First-principles data

Within hybrid DFT (HSE06), Hf-site Lu adjacent to Hf-site W in monoclinic HfO2 in P2_1/c (charge -1, spin 1, about C1 symmetry, nucleus: Hf with 7 O at 2.04 to 2.24 Å, 3.4 Å from the atom with the most spin) is found to have a net spin within the atom's Voronoi cell of 0.003 electrons and a d-orbital spin population in the atom's PAW sphere of 0.002 electrons. Within DD-PBE0 on HSE06 geometries, Rh at an interstitial site in Si (charge +1, spin 1, about Td symmetry, nucleus: Si with 4 Si at 2.35 Å, 4.75 Å from the atom with the most spin, mean of 4 alike) is found to have a net spin within the atom's Voronoi cell of 0.000 electrons. Within hybrid DFT (HSE06), Au on Si's site in 3C-SiC in F-43m (3C polytype, charge +2, spin 1/2, about C3v symmetry, nucleus: Si with 4 C at 1.88 to 1.89 Å, 3.43 Å from the atom with the most spin, mean of 3 alike) is found to have a net spin within the atom's Voronoi cell of -0.001 electrons and a local p-channel spin population (PAW-sphere projection) of -0.001 electrons. Hf-site Al adjacent to Hf-site W in HfZrO4 in Pc (polar orthorhombic phase, Hf and Zr in alternate (001) planes, charge 0, spin 1/2, about C1 symmetry, nucleus: Zr with 7 O at 2.01 to 2.35 Å, 3.46 Å from the atom with the most spin) was studied in r²SCAN on HSE06 geometries, where its net spin within the atom's Voronoi cell equals 0.005 electrons.